DFT results

NbWReS6, 2D form, +3.6% in-plane biaxial strain
functional: PBE
valence band maximum below the vacuum level: 5.52 eV

zirconium disulfide, 2D form, using the ZrSe2 cell parameters
functional: PBEsol
valence band maximum below the vacuum level: 6.79 eV

SnScSbTe4, 2D form
functional: HSE06
remark: doubtful: the step to a band edge, which was taken from another method's bands, may not hold here
valence band maximum below the vacuum level: 4.30 eV

PbSn3O4, 2D form, +2.4% uniaxial strain along the shortest lattice vector
functional: HSE06@PBE
remark: doubtful
valence band maximum below the vacuum level: 5.29 eV

CrMoO6, 2D form
functional: PBEsol
remark: doubtful
valence band maximum below the vacuum level: 8.64 eV

Y2Te2Se, 2D form
functional: PBE
valence band maximum below the vacuum level: 5.56 eV

zirconium nitride chloride, 2D form
functional: PW91
valence band maximum below the vacuum level: 6.69 eV

HfSSe, 2D form, +1% in-plane biaxial strain
functional: LDA
remark: doubtful
valence band maximum below the vacuum level: 5.87 eV